{"formula": "Cr2TaNbC4", "sg": "P2/m", "xc": "PBEsol+SOC", "mean density of states in a window of roughly ±0.2 eV centred on E_F [states/eV per atom]": 0.532, "largest local spin magnetic moment μ_spin [μB]": 1.883, "largest single-atom μ_orb (magnitude) [μB]": 0.006}
{"formula": "LaInS2", "sg": "R-3m", "case": "ε_biax = +3% in the (0001) plane", "xc": "hybrid DFT (HSE06)", "m_e* [m_0]": 0.77}
{"formula": "AuAg2S2", "sg": "C2/m", "xc": "PET-OMat-S (machine-learned potential)", "remark": "doubtful: it relaxed to a cell whose proportions differ from the given one's by over 8%", "atomic volume [A^3/atom]": 23.4}
{"formula": "wurtsalt ZnZrN2", "sg": "P3m1", "xc": "DFT-PBEsol", "hole eff. mass (directional harmonic avg.) [m_0]": 0.456, "Hill-averaged shear modulus G_H [GPa]": 85.80, "Hill-averaged Young's modulus [GPa]": 224.3, "c11 [GPa]": 365.3, "c12 [GPa]": 132.6}
{"formula": "CsRb3Cd4O2Se4", "sg": "P1", "xc": "DFT (r2SCAN)", "atomic volume [A^3/atom]": 28.1}
{"formula": "HfRuFeGe", "sg": "F-43m", "xc": "r2SCAN+rVV10", "formation enthalpy [eV per atom]": -0.44}
{"formula": "Sn4Se3Te", "case": "sheet", "xc": "DFT-PBEsol", "ionisation energy [eV]": 4.06}
{"formula": "AgSn2Sb", "sg": "P4/mmm", "xc": "MACE-MPA-0 (machine-learned potential)", "atomic volume [A^3/atom]": 27.2}
{"formula": "Eu2Co3RuSi4", "sg": "C222", "case": "+3% uniaxial strain along [010], other dimensions held", "xc": "DFT (r2SCAN)", "mean density of states in a window of roughly ±0.2 eV centred on E_F [states/eV per atom]": 0.838, "spin polarization near the Fermi level [%]": 57.98, "largest local spin magnetic moment μ_spin [μB]": 6.734}
{"formula": "Cs3Rb2CuBiSb", "sg": "R3m", "case": "P = 4 GPa", "xc": "DFT-PBEsol", "hole eff. mass (directional harmonic avg.) [m_0]": 0.826}
{"formula": "BrI", "sg": "Cmcm", "case": "ε_biax = -1% in the (001) plane", "xc": "optPBE-vdW", "remark": "doubtful: it relaxed to a cell whose proportions differ from the given one's by over 8%", "hole eff. mass (directional harmonic avg.) [m_0]": 1.583, "energy relative to the unstrained structure [meV per atom]": 0.482, "average of the two in-plane principal stresses (tension taken as positive) [GPa]": -0.109}
{"formula": "Li3SbO4", "sg": "C2/m", "xc": "QSGW", "computed E_gap [eV]": 6.19}
{"formula": "NbTiMoS6", "sg": "P3m1", "xc": "MS0", "remark": "doubtful: it includes the strain energy of another functional's geometry", "formation enthalpy [eV per atom]": -1.03}
{"formula": "Ca3PbSe4", "sg": "P4/mmm", "xc": "DFT-PBEsol", "wavenumber of the lowest-lying optical phonon at the Brillouin zone centre (negative if imaginary) [1/cm]": 39.85}
{"formula": "YFe2GeP", "sg": "I4mm", "case": "ε_[110] = -1.2%, uniaxial", "xc": "DFT (LDA)", "mean density of states in a window of roughly ±0.2 eV centred on E_F [states/eV per atom]": 0.594}
{"formula": "BaSr3SeTe3", "sg": "Amm2", "case": "ε_biax = -2% in the (010) plane", "xc": "DFT-PBEsol", "remark": "doubtful", "m_e* [m_0]": 0.34}
{"formula": "Mn3Fe2Co2", "sg": "Fmmm", "case": "ε_[001] = +2.4%, uniaxial", "xc": "DFT-PBEsol", "atomic volume [A^3/atom]": 10.8}
{"formula": "ScTlTe3", "sg": "Cmc21", "case": "constrained to the ScInTe3 lattice", "xc": "r2SCAN+D3(BJ)", "average nearest-neighbor distance [Å]": 2.861, "average nearest-neighbor distance at the 4-coordinate Tl site [Å]": 2.869}
{"formula": "MgMn7S4Se4", "sg": "P3m1", "xc": "PET-OMat-S (machine-learned potential)", "remark": "not the ground state", "formation enthalpy [eV per atom]": -0.56}
{"formula": "MoPt3", "sg": "Pm-3m", "case": "+1.5% biaxial strain in the (001) plane", "xc": "AM05", "atomic volume [A^3/atom]": 15.1}
{"formula": "LiHf2N3", "sg": "P-3m1", "xc": "PET-OMAD-S+D3(BJ) (machine-learned potential)", "bulk modulus [GPa]": 160}
{"formula": "Ti2ReIr2CoAl2", "sg": "P-4m2", "xc": "hybrid DFT (HSE06)", "mean density of states in a window of roughly ±0.2 eV centred on E_F [states/eV per atom]": 0.309, "spin polarization near the Fermi level [%]": 2.23, "largest local spin magnetic moment μ_spin [μB]": 1.600}
{"formula": "Al3InP4S12Se4", "sg": "P1", "xc": "DFT (r2SCAN)", "D_calc [g/cm³]": 2.904, "average nearest-neighbor distance [Å]": 2.122, "lattice constant a [Å]": 8.090, "b [Å]": 8.921, "cell length c [Å]": 10.01, "average nearest-neighbor distance at the 4-coordinate In site [Å]": 2.513}
{"formula": "LiLuS2", "sg": "R-3m", "xc": "PET-OMat-S (machine-learned potential)", "remark": "without LO-TO splitting", "highest-frequency Γ mode without LO–TO splitting [1/cm]": 286}
{"formula": "La5As4Sb", "sg": "Immm", "xc": "PET-OMat-S (machine-learned potential)", "bulk modulus [GPa]": 61}
{"formula": "In3Al5As3Sb5", "sg": "R3m", "case": "constrained to the Ga3Al5As3Sb5 lattice", "xc": "r2SCAN0+SOC", "computed E_gap [eV]": 1.24}
{"formula": "Li2CdSiSe3Te", "sg": "Cm", "xc": "DFT (r2SCAN)", "m_e* [m_0]": 0.20}
{"formula": "Ga2AsPO6", "sg": "R3m", "xc": "DFT (LDA)", "computed E_gap [eV]": 1.61}
{"formula": "Ba2PbZr3O9", "sg": "C2", "case": "ε_biax = +3.6% in the (100) plane", "xc": "DFT-PBEsol", "m_e* [m_0]": 0.71}
{"formula": "U2NiZnSn2", "sg": "P-6m2", "case": "ε_biax = +1% in the (0001) plane", "xc": "hybrid DFT (HSE06)", "magnetic moment [μB per atom]": 1.02}
{"formula": "SrAg2SeTe", "sg": "P3m1", "case": "ε_biax = -1.5% in the (10-10) plane", "xc": "DFT (r2SCAN)", "atomic volume [A^3/atom]": 26.7}
{"formula": "YGe3", "sg": "I4/mmm", "xc": "DFT (r2SCAN)", "D_calc [g/cm³]": 6.325, "average nearest-neighbor distance [Å]": 2.823, "lattice constant a [Å]": 7.762, "cell length c [Å]": 10.70, "average nearest-neighbor distance at the 5-coordinate Ge site [Å]": 2.808}